First-principles data

compound & symmetry & case & theory & ΔEf [eV/atom] & experiment \\
\hline
La2TiN3 & C2/c & - & r²SCAN & -1.6 & - \\
orthorhombic MgAl2SiN4 & #31 & - & r²SCAN & -1.5 & - \\
tetragonal Sr2Co4GaSi3 & #99 & - & GGA-PBEsol & -0.5 & - \\
orthorhombic Ni5Pd2 & #72 & - & r²SCAN & 0.1 & - \\
AgPbF6 & P-1 & - & r2SCANh & -1.8 & - \\
tetragonal calcium hexafluorophosphate & #115 & - & r2SCAN+rVV10 & -3.1 & - \\
cubic ScGa & #221 & - & r²SCAN & -0.6 & - \\
orthorhombic K2Mg3SiP4 & #21 & - & r²SCAN & -0.7 & - \\
trigonal Ti3CrGaGe3 & #162 & - & r²SCAN & -0.3 & - \\
antifluorite lithium telluride & #225 & - & r²SCAN & -1.2 & formation enthalpy = -85 kcal/mol (298 K) \\
Tl-1212 TlSr2YCu2O7 & - & - & r²SCAN & -2.1 & - \\
Ti2Pd2Cu & Cmcm & no spin & r²SCAN & -0.4 & - \\
cristobalite-type BAsO4 & I-4 & - & r²SCAN & -1.8 & - \\
orthorhombic FePd5N & #65 & - & r²SCAN & 0.1 & - \\
monoclinic KBiP2S6 & #4 & - & r2SCAN+rVV10 & -0.6 & - \\
rhombohedral HgSbAs & #160 & - & rev-vdW-DF2 & 0.1 & - \\